Simulation summary

Q: What does DFT-r2SCAN give for CsVBr$_{3}$ (cesium vanadium bromide) (space group P6$_{3}$/mmc) (remark: not the ground state)?
A: The maximum local spin moment is 2.576 Bohr magnetons.
In the lab, CsVBr3 (P63/mmc) shows an ordered moment of 1.87 μB (CsNiCl3 type, for V, neutron diffraction).

Q: What does PBE+U give for LaFe$_{7}$O$_{12}$ (lanthanum iron oxide) (space group Im$\bar{3}$)?
A: The maximum local spin moment is 4.280 Bohr magnetons.

Q: What does rev-vdW-DF2 give for MoVSeTe$_{3}$ (space group P3m1)?
A: The maximum local spin moment is 0.833 Bohr magnetons.

Task: estimate the PBE+U result for orthorhombic NaTlCrO₃ (space group Pna2₁).
Answer: maximum local spin moment 2.080 Bohr magnetons

Task: estimate the DFT-PBE result for intermetallic MnFe$_{2}$Al (space group I4/mmm) ((100) biaxial strain, ε = +0.75%).
Answer: maximum local spin moment 2.122 Bohr magnetons

Q: What does DFT-r2SCAN give for MnCoV4O12 (space group C2)?
A: The maximum local spin moment is 4.430 Bohr magnetons.

Task: estimate the PBE+U result for SrNi$_{2}$Ta$_{2}$O$_{9}$ (strontium nickel tantalum oxide) (space group Cmc2$_{1}$).
Answer: maximum local spin moment 1.540 Bohr magnetons

Task: estimate the DFT-r2SCAN result for Li$_{6}$V$_{2}$O$_{7}$ (lithium vanadium oxide) (space group C2/m).
Answer: maximum local spin moment 0.940 Bohr magnetons

Task: estimate the PBE+U result for Li$_{3}$Cr$_{3}$CoO$_{8}$ (lithium chromium cobalt oxide) (space group C2/m).
Answer: maximum local spin moment 2.910 Bohr magnetons

Task: estimate the DFT-HSE06 result for a sheet of nickel dibromide (NiBr$_{2}$) (uniaxial strain of +2% in the sheet plane, transverse to the shortest primitive vector).
Answer: maximum local spin moment 1.523 Bohr magnetons

Q: What does DFT-PBE give for Y2NiSi3 (space group P6/mmm)?
A: The maximum local spin moment is 0.000 Bohr magnetons.

Task: estimate the PBE+U result for Ba$_{3}$CoNbO$_{7}$ (barium cobalt niobium oxide) (space group Aea2).
Answer: maximum local spin moment 2.910 Bohr magnetons

Q: What does DFT-PBEsol give for a sheet of CrOI (remark: not the ground state)?
A: The maximum local spin moment is 2.382 Bohr magnetons.

Task: estimate the PBEsol+U result for RbKMnF$_{4}$ (rubidium potassium manganese fluoride) (space group I4mm).
Answer: maximum local spin moment 4.683 Bohr magnetons

Task: estimate the DFT (LDA) result for KNaFeF$_{4}$ (potassium sodium iron fluoride) (space group Fmm2).
Answer: maximum local spin moment 3.697 Bohr magnetons

Task: estimate the DFT (LDA) result for chromous orthosilicate (Cr$_{2}$SiO$_{4}$) (space group Fddd) (-1.5% axial strain in the [001] direction).
Answer: maximum local spin moment 3.398 Bohr magnetons